Computed values

Sr2Ni2Zn15 (R-3m) / r2SCAN / quadrupole coupling size (Ni) 6.29 MHz / highest NQR line (Ni) 3.14 MHz
IrAgZn4 (C2/m) / r2SCAN / states at the Fermi level per eV per atom of its element (Ir 5d) 0.43 / states at the Fermi level per eV per atom of its element (Ag 4d) 0.032 / states at the Fermi level per eV per atom of its element (Zn 3d) 0.009
ScNbCo2Bi2 (Pmn2_1) / r2SCAN / nearest neighbours (Nb–Co) 2.41 Å / nearest neighbours (Co–Bi) 2.58 Å / nearest neighbours (Sc–Co) 2.67 Å
AlB2-type zirconium diboride / r2SCAN / bulk modulus 243 GPa; vs lab value: bulk modulus 218 GPa
Ba4EuPt3O12 (C2/m), 151Eu Mössbauer spectrum / r2SCAN / isomer shift against EuF3 (Eu) 3.2 mm/s
CaIrCuSi2 (I-4m2) / r2SCAN / states at Fermi level with spin-orbit coupling 0.40 per eV per atom / cohesive energy with spin-orbit coupling 4.99 eV/atom
La8Sb5Te (I-4) / r²SCAN+rVV10 / net moment 0.1 μB/atom
Pd4Au3Zn2 (C2/m) / r2SCAN / mean Bader basin volume (Pd) 15.8 Å³ / mean Bader basin volume (Au) 17.8 Å³ / mean Bader basin volume (Zn) 11.4 Å³
Sc6GeP2S3 (C2/m) / r2SCAN / electrons per atom (filled shells, Sc 3d) 1.8 / band centre from the Fermi level (filled shells, Sc 3d) -3.29 eV / electrons per atom (filled shells, Ge 4s) 1.4 / band centre from the Fermi level (filled shells, Ge 4s) -8.71 eV / electrons per atom (filled shells, Ge 4p) 3.4 / band centre from the Fermi level (filled shells, Ge 4p) -2.12 eV
Ni5Ge (Cmme) / r2SCAN / shear modulus 81.3 GPa / Young's modulus 216 GPa / Poisson ratio 0.33 / density 9.32 g/cm³ / hydrostatic bulk modulus 211 GPa / universal anisotropy index 1.1
SrLaCuSbO6 (Pc) / r²SCAN+U / Neel temperature 13 K / mean field temperature 31 K / Curie Weiss temperature -27 K / magnon bandwidth 18 meV / fastest magnon speed 11 km/s
YIrCuGe2 (I-4m2) / r2SCAN / states at the Fermi level 0.68 per eV per atom
BaCoRuO6 (P312) / r²SCAN+U / electrons per atom (filled shells, Ba 5p) 5.9 / band centre from the valence band top (filled shells, Ba 5p) -10.96 eV / electrons per atom (filled shells, Co 3d) 7.1 / band centre from the valence band top (filled shells, Co 3d) -2.59 eV / electrons per atom (filled shells, Ru 4d) 5.3 / band centre from the valence band top (filled shells, Ru 4d) -5.16 eV
calcium ferrate(IV) (P-1) / r²SCAN+U / volume 13 Å³/atom
Hf2CoAs (P2_1/m) / r2SCAN / electrons per atom (filled shells, As 4p) 3.8 / band centre from the Fermi level (filled shells, As 4p) -4.37 eV
TlBiSnBr6 (P4_2nm) / r²SCAN+rVV10 / mean Bader basin volume (Tl) 31.9 Å³ / mean Bader basin volume (Bi) 22.3 Å³ / mean Bader basin volume (Sn) 23.5 Å³ / mean Bader basin volume (Br) 41.0 Å³
ScPdB4 (Pbam) / r2SCAN / absorption of a small sphere in water (400 to 700 nm) 14 μm²/μm³ / absorption of a small sphere in water (700 to 1350 nm) 7.8 μm²/μm³
LaSc2Ni9 (P6_3/mmc) / r2SCAN / energy of formation -0.4 eV/atom
C4H8ClF2NO2 (P21/c) / r²SCAN+rVV10 / nearest neighbours (H–O) 1.01 Å / nearest neighbours (H–N) 1.03 Å / nearest neighbours (C–H) 1.09 Å / nearest neighbours (C–O) 1.22 Å / nearest neighbours (C–F) 1.38 Å / nearest neighbours (H–Cl) 1.93 Å
Ba2RhIrN2 (Pmmm), 193Ir Mössbauer spectrum / r2SCAN / isomer shift against Ir metal (Ir) 1.95 mm/s
SrLa2RhO6 (P21/c) / r2SCAN / elastic constant (C11) 201 GPa / elastic constant (C12) 145 GPa / elastic constant (C13) 87.8 GPa / elastic constant (C22) 221 GPa / elastic constant (C23) 90.7 GPa / elastic constant (C33) 188 GPa
Cs2TlF5 (C2/m) / r2SCAN / mean Bader charge (Cs) 0.93 e / mean Bader charge (Tl) 1.90 e / mean Bader charge (F) -0.75 e
Y5O4(TeO3)2Br3 (C2/m) / r2SCAN / mean electron mass 1.10 m_e
K2GeTe3O12 (R-3m) / r2SCAN / nearest neighbours (Te–O) 1.87 Å / nearest neighbours (Ge–O) 1.88 Å / nearest neighbours (K–O) 2.96 Å